| Crystal | System | Theory | Remark | ΔE_seg, most stable site, referenced to the like site in bulk RuAl (negative for binding) [eV] |
|---|---|---|---|---|
| Mg substituting for Al at the Σ3 (112)[1-10] symmetric tilt grain boundary in CsCl-type RuAl | 1.15 solute atoms per nm² | r2SCAN meta-GGA | not checked against measurements | -0.34 |